BiMg₂O₂(PO₄) (#63) by r2SCAN+U, scaled to measurement -> energy of Mn²⁺'s emission from r2SCAN+U 1.63 eV
MnFe8 (I4/mmm), (631) surface by r2SCAN meta-GGA -> work function 4.08 eV
Ba₈Sr₈Ca₈Mo₇TeO₄₈ (#216) by r2SCAN meta-GGA -> magnetic moment 0.00 μB per atom
alpha-PbO2 (Pbcn), interstitial S by r2SCAN meta-GGA (remark: for that concentration alone, with the framework broken) -> binding energy of one added S atom 1.53 eV
KLi2As (Pmmn) by r2SCAN+rVV10 -> density 2.32 g/cm³, energy above competing phases -13 meV/atom, cohesive energy 2.52 eV/atom
Y3PtAg2 (P-3m1), (11-20) surface by r2SCAN meta-GGA -> work function 3.33 eV
half-Heusler TbNiBi by r2SCAN meta-GGA -> volume 22.4 Å³ per atom
ScPd₂Au (#59) by r2SCAN+rVV10 -> formation energy -0.81 eV per atom
Sb₂Se₂S (#166), germanium-for-antimony substitution by a hydrogen-like model (on r2SCAN+rVV10's band mass) (remark: a hydrogen-like estimate) -> defect's acceptor level, above the valence-band top 0.00 eV, defect's deepest level, from the nearer band edge 0.00 eV
CoNiSi (#62), spin-paired calculation by r2SCAN meta-GGA -> formation energy -0.39 eV per atom
Cu₂CdSnTe₂Se₂ (#42) by HSE06 hybrid DFT -> calculated least direct gap 0.45 eV, calculated band gap with spin-orbit coupling 0.33 eV
BaLa₂Te₄ (#62), (100) surface plane by r2SCAN meta-GGA -> surface energy 0.46 J/m²